Computed values

Formula; Symmetry; Method; Calculated E_onset − Eg [eV]; Photon energy hν at the 10 per micron onset of direct absorption [eV]; Direct-transition absorption coefficient α(589 nm) [per μm]; Limiting efficiency of a 0.5-micrometre-thick solar cell based on the direct absorption spectrum [%]
SiSe2; Cmc21; r2SCAN+rVV10 shifted to the HSE06 gap; 0.72; 3.61; 0.00; 7.6